r²SCAN run on Mn3TiS6 (R3) finished: formation enthalpy = -1.07 eV/atom